Computed values

## Ba3Pd2ZnP3 [P-62m]
r2SCAN results
net transport spin polarization along the majority-spin direction: 0.0 %
lowest Drude plasma frequency in any crystal direction: 0.47 eV
largest principal plasma frequency: 3.60 eV
ρλ product: 35.9 10⁻¹⁶ Ω m²
ρ × λ (best axis): 24.2 10⁻¹⁶ Ω m²
root mean square Fermi velocity: 5.99 10⁵ m/s

## Ba1 Si1 Zn1 [P63/mmc]
r2SCAN results
net transport spin polarization along the majority-spin direction: 0.0 %

## Mo1 Tc1 Te2 [Pm]
r2SCAN+rVV10 results
net transport spin polarization along the majority-spin direction: 0.0 %
root mean square Fermi velocity: 2.34 10⁵ m/s
lowest Drude plasma frequency in any crystal direction: 0.27 eV
ρλ product: 57.9 10⁻¹⁶ Ω m²
ρ × λ (best axis): 23.2 10⁻¹⁶ Ω m²
resistivity scaling figure of merit ρ_0 × λ (worst axis): 715.7 10⁻¹⁶ Ω m²

## Ba1 Bi3 [Pm-3m]
r2SCAN+rVV10 results
net transport spin polarization along the majority-spin direction: 0.0 %

## Pa2HfIn4 [P4/mbm]
r2SCAN results
net transport spin polarization along the majority-spin direction: 0.0 %
lowest Drude plasma frequency in any crystal direction: 2.12 eV
largest principal plasma frequency: 3.44 eV
ρλ product: 21.1 10⁻¹⁶ Ω m²
ρ × λ (best axis): 14.4 10⁻¹⁶ Ω m²
resistivity scaling figure of merit ρ_0 × λ (worst axis): 27.4 10⁻¹⁶ Ω m²

## In2MoS2 [P-3m1]
r2SCAN+rVV10 results
net transport spin polarization along the majority-spin direction: 0.0 %
root mean square Fermi velocity: 9.13 10⁵ m/s
ρλ product: 23.3 10⁻¹⁶ Ω m²
ρ × λ (best axis): 15.8 10⁻¹⁶ Ω m²
largest principal plasma frequency: 5.86 eV

## Br1 Ge2 La2 [R-3m]
r2SCAN+rVV10 results
net transport spin polarization along the majority-spin direction: 0.0 %
root mean square Fermi velocity: 5.74 10⁵ m/s
lowest Drude plasma frequency in any crystal direction: 1.12 eV
ρλ product: 23.8 10⁻¹⁶ Ω m²
ρ × λ (best axis): 16.6 10⁻¹⁶ Ω m²
resistivity scaling figure of merit ρ_0 × λ (worst axis): 188.0 10⁻¹⁶ Ω m²

## Lu2 Sb2 Zr1 [P4/nmm]
PBEsol results
net transport spin polarization along the majority-spin direction: 0.0 %
intermediate-to-minimum plasma frequency ratio: 4.0

## Be2 Cu1 Ni1 [P4/mmm]
r2SCAN results
net transport spin polarization along the majority-spin direction: 0.0 %
lowest Drude plasma frequency in any crystal direction: 6.58 eV
largest principal plasma frequency: 6.94 eV
average resistivity–mean free path product: 8.5 10⁻¹⁶ Ω m²
ρ × λ (best axis): 8.0 10⁻¹⁶ Ω m²
resistivity scaling figure of merit ρ_0 × λ (worst axis): 9.5 10⁻¹⁶ Ω m²

## CsAuCl3 [P2/m]
r2SCAN results
net transport spin polarization along the majority-spin direction: 0.0 %
lowest Drude plasma frequency in any crystal direction: 0.07 eV
largest r2SCAN plasma frequency ω_p over all directions: 5.10 eV
ρλ product: 57.4 10⁻¹⁶ Ω m²
ρ × λ (best axis): 19.4 10⁻¹⁶ Ω m²
root mean square Fermi velocity: 10.28 10⁵ m/s

## CdI2-type titanium ditelluride
r2SCAN+D4 results
net transport spin polarization along the majority-spin direction: 0.0 %
root mean square Fermi velocity: 4.10 10⁵ m/s
lowest Drude plasma frequency in any crystal direction: 1.63 eV
largest principal plasma frequency: 2.96 eV
ρλ product: 32.7 10⁻¹⁶ Ω m²
ρ × λ (best axis): 25.6 10⁻¹⁶ Ω m²

## CoPtCu2Au7O2 [P3m1]
r2SCAN+rVV10 results
net transport spin polarization along the majority-spin direction: 0.0 %
root mean square Fermi velocity: 8.68 10⁵ m/s
lowest Drude plasma frequency in any crystal direction: 1.22 eV
ρλ product: 13.3 10⁻¹⁶ Ω m²
ρ × λ (best axis): 9.1 10⁻¹⁶ Ω m²
resistivity scaling figure of merit ρ_0 × λ (worst axis): 175.0 10⁻¹⁶ Ω m²